orthorhombic La2AgCu (Pmn2_1) by BLYP (remark: doubtful: it includes the strain energy of another functional's geometry) => formation energy from the elements -0.2 eV per atom